Simulation summary

Task: estimate the vdW-DF2 result for cubic ordered Mg0.75Zn0.25S [No. 215].
Answer: optical transition energy (median) 6.438 eV

Q: What does LAK give for Ge4SeSTe2 [Pm] (1 + 1 superlattice)?
A: The optical transition energy (median) is 2.874 eV.

Task: estimate the r2SCANh result for InSe [Pnnm].
Answer: optical transition energy (median) 4.373 eV

Q: What does GGA-PBEsol give for ScGaInAlN4 [Pm] (1 + 1 superlattice)?
A: The optical transition energy (median) is 6.104 eV.